{"formula": "InGaPAs", "sg": "R3m", "case": "-1% biaxial strain in the (0001) plane", "xc": "PET-OMat-S (machine-learned potential)", "lowest zone-center optical phonon frequency (negative if imaginary) [cm⁻¹]": 53.02}